r2SCAN gives SrGa4O7 (Pmn21) an rms vibrational amplitude of O in the a direction at 298 K of 0.098 Å, a root-mean-square displacement of oxygen atoms along b at 298 K of 0.121 Å and an O c-axis RMS displacement at 298 K of 0.114 Å.

r2SCAN predicts that LaAg3P2S8 (C2/c) has an rms vibrational amplitude of P in the a direction at 298 K of 0.114 Å, a root-mean-square displacement of phosphorus atoms along b at 298 K of 0.114 Å, a P c-axis RMS displacement at 298 K of 0.111 Å, an rms vibrational amplitude of S in the a direction at 298 K of 0.136 Å, a root-mean-square displacement of sulfur atoms along b at 298 K of 0.135 Å and a S c-axis RMS displacement at 298 K of 0.135 Å.